We ran PBEsol on HSE06 geometries on Co on Hf's site in HfZrO4 (Pc) (polar orthorhombic phase, Hf and Zr in alternate (001) planes, charge -3, spin 1, about C1 symmetry, nucleus: O with 2 Zr at 1.97 to 2.04 Å, 1 Co at 2.02 Å and 1 Hf at 2.88 Å, 2.02 Å from the atom with the most spin) and found that its isotropic ¹⁷O hyperfine constant A_iso is -11.4 MHz, its ¹⁷O anisotropic HFCC A_aniso (A∥ = A_iso + 2A_aniso) is -2.95 MHz and its integrated spin magnetization in the atom's Voronoi volume is 0.021 electrons.
We ran HSE06-D3(BJ)//r2SCAN+rVV10 with a ωB97M-V cluster correction on the etch step (*O)2Si(OH)2 + H2O(g) → (*O)Si(OH)3 + *OH (H2O breaking the Si-O back bond; once the site has reacted with 1 H2O) on α-quartz SiO2(10-10) surface with 7.6 vicinal Si-OH groups per nm² (lateral cell size: 1.31 nm²) (remark: r2SCAN+rVV10 missed its lab check on barriers; a higher saddle may lie on the way) and found that its energy barrier from the adsorbed reactants to the transition state is 1.82 eV, its transition-state energy relative to the separated reactants is 1.18 eV and its E_a (reverse) is 1.15 eV.
We ran PBEsol ΔSCF on r2SCAN+rVV10 geometries on an S atom (bonded to 2 Si and 2 Ti of the surface) of adsorbed atomic S on bare C54-TiSi2(001) (coverage 0.64 per nm²) (remark: its lab check passed, but had no case like this; the thin slab distorts; the surface is metastable, as it has a lower form) and found that its S 2p3/2 binding energy (referenced to the Fermi level, calibrated to one measured line) is 162.54 eV.
We ran rev-vdW-DF2 on a single Ru-for-Si substitution 0.4 Å under the terminating Sc plane of ScSi(010) (axes labelled so that c < a < b) (remark: this method missed its lab check on pure metals) and found that its substitutional energy of Ru at the Si site (μ_Ru and μ_Si from the pure solids) is 1.16 eV.
When a Ga atom (bonded to 5 O; 3.76 Å from the defect) at an O vacancy (charge +2; the missing O was bonded to 2 Ga and 1 Zn; nearest metals Ga at 1.6 Å, Ga at 2.4 Å, Zn at 2.8 Å, Ga at 3.4 Å and Ga at 3.6 Å) in amorphous gallium zinc oxide with an atomic Ga:Zn ratio of 5:1 is calculated with r²SCAN (remark: such values missed their lab check; a learned potential made the glass; the sign means little, as η is near 1), the ⁷¹Ga quadrupole coupling C_Q (eQV_zz/h) is -13.7 MHz and the quadrupolar asymmetry parameter η_Q is 0.97.
When Sc at the coincidence interface of Mo(110) with N-terminated TiN(111) (one solute atom per 0.98 nm², matched at 14:13 surface cells, rotated by 0.8°, TiN strained by 0.2% and -2.7%) is calculated with RPBE (remark: not checked against measurements; an idealized interface, with no sites tried inside the TiN), the minimum segregation energy over all sites, relative to a substitutional site in bulk Mo (negative if bound) is -1.74 eV.
We ran PBEsol + Landauer transport on Si at the Σ5 CSL twist boundary on the (001) plane of fcc Ir (substitutional (Ir replaced), solute loading 1.35 atoms per nm²) (remark: the same calculation in r2SCAN missed its lab check on pure metals' clean boundaries; may not be converged) and found that its solute-induced increase in specific grain boundary resistance is 0.029 fΩ m², its AR is 0.630 fΩ m², its mean reflection coefficient for electrons is 56.3 % and its Landauer conductance per unit cross-sectional area is 0.8929 ×10¹⁵ S/m².
When Vac_Ga-Hf_Ga in beta-Ga2O3 (C2/m) (at Ga sites with 4 O neighbors (average 1.84 Å) and 4 O neighbors (average 1.84 Å), spin moment 1 μB in the -1 charge state and 0 μB in the -2 charge state, with the -2 charge state in a metastable structure) is calculated with HISS (remark: it has rearranged away from the named sites; one charge is never the lowest (negative U); the host also self-traps holes; such values missed their lab check), the photoluminescence linewidth at 0 K for recombination of a valence-band hole with the defect in charge state -2 is 0.59 eV.